Calculated properties

According to HSEsol, wurtzite CdSe in P63mc (+2% biaxial strain in the (10-10) plane) (remark: without LO-TO splitting) has a highest-frequency Γ mode without LO–TO splitting of 183 cm⁻¹. At the DFT-PBEsol level, CaK2S4Sn2 in C2/m, no. 12 shows a volume per atom of 30.0 Å3/atom. At the DFT (r2SCAN) level, Al3Ga2P5 in R3m, no. 160 shows a theoretical direct band gap of 2.395 eV. According to N12, BeSe2 in Pa-3 has a volume per atom of 16.8 Å3/atom. At the SevenNet-0 (machine-learned potential) level, YIn2GaN4 in Pm (remark: without LO-TO splitting) shows a highest-frequency Γ mode without LO–TO splitting of 550 cm⁻¹. According to rev-vdW-DF2, Hf2NbAl in P4/mmm has a volume per atom of 19.0 Å3/atom. At the DFT-PBEsol level, Nb2Ta3 in C2/m, no. 12 shows a density of electronic states g(E) within roughly 0.2 eV on either side of the Fermi level of 1.388 states/eV per atom, a G_VRH of 58.45 GPa, a Young's modulus E in the Hill approximation of 159.6 GPa, a Poisson's ratio (Hill) of 0.366, a polycrystalline longitudinal elastic wave velocity vl of 4.481 km s⁻¹ and a polycrystalline transverse sound velocity of 2.062 km s⁻¹. At the DFT-PBEsol level, HfSi2Ta2Zr in Fmm2, no. 42 shows a ρ(300 K) of 26.9 uOhm cm.